First-principles data

r2SCAN+rVV10//rev-vdW-DF2 run on the reaction TiI4* → TiI3* + I* on Si-terminated C54-TiSi2(111) precovered with 17.6 H per nm², 1.36 nm² cell (remark: the same calculation in rev-vdW-DF2 missed its lab check on clean surfaces' barriers; the layer has a lower arrangement that the search missed; the saddle has no imaginary mode on a rigid slab; the surface itself rearranges; the layer rearranges into a lower form than its reference; the search may have missed a lower arrangement of the layer; may include a further rebuilding of the surface; it binds differently on the clean surface; the clean surface's value is doubtful) finished: transition-state destabilisation relative to the clean surface, both energies referenced to the gas (positive = less stable) = 1.54 eV
RPBE//rev-vdW-DF2 run on reaction Mo(CH2CHCH2)Cp(CO)2* → Mo(CH2CCH2)Cp(CO)2* + H* on Mo(321) precovered with 6.6 CO per nm², A = 1.67 nm² (remark: the barrier may be far too high, as the path may not begin at the reactant's lowest pose; the clean surface was searched harder than the layer) finished: transition-state destabilisation relative to the clean surface, both energies referenced to the gas (positive = less stable) = 2.61 eV
rev-vdW-DF2 run on NH3* → NH2* + H* on Ru(10-15) at a DMPD precoverage of 1.2 nm⁻², 1.69 nm² cell, dmpd: 2,4-dimethylpentadienyl (remark: this method missed its lab check on clean surfaces' barriers; the clean surface's cell may differ in width) finished: transition-state destabilisation relative to the clean surface, both energies referenced to the gas (positive = less stable) = 0.19 eV
optB88-vdW//rev-vdW-DF2 run on reaction TiCl4* → TiCl3* + Cl* on Al-terminated γ-TiAl(110) precovered with 6.6 C2H5 per nm², A = 1.37 nm² (remark: the same calculation in rev-vdW-DF2 missed its lab check on clean surfaces' barriers; the saddle has no imaginary mode on a rigid slab; the surface itself rearranges; the layer rearranges into a higher form than its reference, and a lower one may exist; may include a further rebuilding of the surface; it binds differently on the clean surface) finished: transition-state destabilisation relative to the clean surface, both energies referenced to the gas (positive = less stable) = 2.98 eV
rev-vdW-DF2 run on the reaction (CH3)2NNH2* → CH3N(CH2)NH2* + H* on Rh(111) precovered with 1.9 (Cp) per nm², 1.57 nm² cell (remark: this method missed its lab check on clean surfaces' barriers; the clean surface's cell may differ in width) finished: transition-state destabilisation relative to the clean surface, both energies referenced to the gas (positive = less stable) = 0.47 eV
rev-vdW-DF2 run on reaction HCHO* → HCO* + H* on Ir(111) precovered with 1.9 hfac per nm², 1.61 nm² cell, hfac: hexafluoroacetylacetonate (remark: this method missed its lab check on clean surfaces' barriers; the saddle is mainly another motion than the bond's breaking; the clean surface's cell may differ in width; the clean surface's value is doubtful) finished: transition-state destabilisation relative to the clean surface, both energies referenced to the gas (positive = less stable) = 0.12 eV
RPBE//rev-vdW-DF2 run on the reaction SiH2Cl2* → SiHCl2* + H* on Si-terminated Mo3Si(110) precovered with 7.4 Br per nm², 1.35 nm² cell (remark: the saddle has no imaginary mode on a rigid slab; the layer rearranges into a higher form than its reference, and a lower one may exist; it binds differently on the clean surface) finished: transition-state destabilisation relative to the clean surface, both energies referenced to the gas (positive = less stable) = 2.99 eV
r2SCAN+rVV10//rev-vdW-DF2 run on Al(CH3)2Cl* → Al(CH3)Cl* + CH3* step on a mixed Al/Ir-terminated IrAl(110) slab carrying 9.8 co-adsorbed F per nm², A = 1.02 nm² (remark: the same calculation in rev-vdW-DF2 missed its lab check on clean surfaces' barriers; the layer has a lower arrangement that the search missed; the barrier may be too high, as the path starts above the reactants' lowest state; the saddle has no imaginary mode on a rigid slab; the surface itself rearranges; the layer rearranges into a higher form than its reference, and a lower one may exist; the search may have missed a lower arrangement of the layer; may include a further rebuilding of the surface; an earlier saddle may be higher; the clean surface's value is doubtful; further bonds break past the saddle) finished: transition-state destabilisation relative to the clean surface, both energies referenced to the gas (positive = less stable) = -0.55 eV
r2SCAN+rVV10//rev-vdW-DF2 run on AlH(CH3)2* → Al(CH3)2* + H* on Al/Sc-terminated Al3Sc(111) with 2.5 acac per nm², 2.03 nm² cell, acac: acetylacetonate (remark: the same calculation in rev-vdW-DF2 missed its lab check on clean surfaces' barriers; the layer rearranges into a higher form than its reference, and a lower one may exist; the clean surface was searched harder than the layer; it binds differently on the clean surface; the clean surface's cell may differ in width) finished: transition-state destabilisation relative to the clean surface, both energies referenced to the gas (positive = less stable) = 0.76 eV
optB88-vdW//rev-vdW-DF2 run on reaction AlH(CH3)2* → AlH(CH3)* + CH3* on Al/Ni-terminated NiAl(110) precovered with 3.0 (EtCp) per nm², A = 1.64 nm² (remark: the same calculation in rev-vdW-DF2 missed its lab check on clean surfaces' barriers; the saddle has no imaginary mode on a rigid slab; the clean surface's cell may differ in width) finished: transition-state destabilisation relative to the clean surface, both energies referenced to the gas (positive = less stable) = 0.59 eV
optB88-vdW//rev-vdW-DF2 run on reaction Ru(Me-amd)2(CO)2* → Ru(Me-amd)(CO)2* + Me-amd* on Al-terminated RuAl(100) precovered with 14.9 Al per nm², 1.61 nm² cell, Me-amd: N,N'-dimethylacetamidinate (remark: the same calculation in rev-vdW-DF2 missed its lab check on clean surfaces' barriers; the surface itself rearranges; the layer is metastable; the clean surface was searched harder than the layer; DFT didn't follow the whole path; it binds differently on the clean surface; the clean surface's value is doubtful) finished: transition-state destabilisation relative to the clean surface, both energies referenced to the gas (positive = less stable) = -0.47 eV
RPBE//rev-vdW-DF2 run on reaction Cu(hfac)(vtms)* → Cu(vtms)* + hfac* on Al-terminated θ-CuAl2(001) precovered with 1.6 CH3CH(CH2)CH3 per nm², 1.83 nm² cell, hfac: hexafluoroacetylacetonate, vtms: vinyltrimethylsilane, SiC5H12 (remark: the layer has a lower arrangement that the search missed; the clean surface's value is doubtful) finished: transition-state destabilisation relative to the clean surface, both energies referenced to the gas (positive = less stable) = 0.46 eV
rev-vdW-DF2 run on SiHCl3(a) → SiHCl2(a) + Cl(a) on Si-terminated NbSi2(10-12) predosed to a coverage of 6.5 Br atoms/nm², A = 1.53 nm² (remark: this method missed its lab check on clean surfaces' barriers; the surface itself rearranges; the layer rearranges into a higher form than its reference, and a lower one may exist; the clean surface's value is doubtful; it binds differently on the clean surface) finished: transition-state destabilisation relative to the clean surface, both energies referenced to the gas (positive = less stable) = 2.80 eV
optB88-vdW//rev-vdW-DF2 run on SiH3N(CH3)2* dissociation to N(CH3)2* and SiH3* on the Si-terminated NiSi2(111) surface at a precoverage of 8.7 Cl nm⁻², A = 1.15 nm² (remark: the same calculation in rev-vdW-DF2 missed its lab check on clean surfaces' barriers; the surface itself rearranges; it binds differently on the clean surface; the clean surface's value is doubtful) finished: transition-state destabilisation relative to the clean surface, both energies referenced to the gas (positive = less stable) = 3.08 eV
rev-vdW-DF2 run on the reaction SiH3CH3* → CH3* + SiH3* on Ni/Si-terminated NiSi(111) precovered with 1.9 acac per nm², 1.54 nm² cell, acac: acetylacetonate (remark: this method missed its lab check on clean surfaces' barriers; the clean surface was searched harder than the layer; only an estimate, as no saddle converged; the clean surface's cell may differ in width; it binds differently on the clean surface) finished: transition-state destabilisation relative to the clean surface, both energies referenced to the gas (positive = less stable) = 0.22 eV
optB88-vdW//rev-vdW-DF2 run on the reaction SiH2I2* → SiH2I* + I* on Co/Si-terminated CoSi(100) precovered with 13.7 Si per nm², 1.17 nm² cell (remark: the same calculation in rev-vdW-DF2 missed its lab check on clean surfaces' barriers; it binds differently on the clean surface) finished: transition-state destabilisation relative to the clean surface, both energies referenced to the gas (positive = less stable) = 1.95 eV
optB88-vdW//rev-vdW-DF2 run on reaction H2* → 2 H* on Si-terminated IrSi(011) (axes b < a < c) precovered with 7.6 Si per nm², A = 1.57 nm² (remark: the same calculation in rev-vdW-DF2 missed its lab check on clean surfaces' barriers; the clean surface was searched harder than the layer; the clean surface's value is doubtful; it binds differently on the clean surface) finished: transition-state destabilisation relative to the clean surface, both energies referenced to the gas (positive = less stable) = -0.06 eV
RPBE//rev-vdW-DF2 run on the reaction Mo((CH3)3CN)2(N(CH3)2)2* → Mo(CH3C(CH2)(CH3)N)((CH3)3CN)(N(CH3)2)2* + H* on Si-terminated tetragonal MoSi2(112) precovered with 2.4 N(CH3)2 per nm², 1.65 nm² cell (remark: the layer rearranges into a higher form than its reference, and a lower one may exist; the clean surface was searched harder than the layer; it binds differently on the clean surface) finished: transition-state destabilisation relative to the clean surface, both energies referenced to the gas (positive = less stable) = 2.36 eV
r2SCAN+rVV10//rev-vdW-DF2 run on elementary step SiCl4* → Cl* + SiCl3* on an Si-terminated MnP-type RhSi(011) slab (lattice setting b < a < c) carrying 12.6 preadsorbed Si per nm², A = 1.58 nm² (remark: the same calculation in rev-vdW-DF2 missed its lab check on clean surfaces' barriers; the search may have missed a lower arrangement of the layer; the saddle is mainly another motion than the bond's breaking; it binds differently on the clean surface) finished: transition-state destabilisation relative to the clean surface, both energies referenced to the gas (positive = less stable) = -0.41 eV
RPBE//rev-vdW-DF2 run on the reaction Co(iPr-amd)2* → Co(CH3CH(CH3)NC(CH2)NCH(CH3)CH3)(iPr-amd)* + H* on Si-terminated CoSi2(111) precovered with 6.1 H per nm², 1.49 nm² cell, iPr-amd: N,N'-diisopropylacetamidinate (remark: the clean surface was searched harder than the layer; may be bound too weakly, as this method favours another spin) finished: transition-state destabilisation relative to the clean surface, both energies referenced to the gas (positive = less stable) = 0.73 eV